With PBE+D3(BJ), we obtain for PtHfS2Se2 [P2/m, #10] an E_form of -0.86 eV/atom.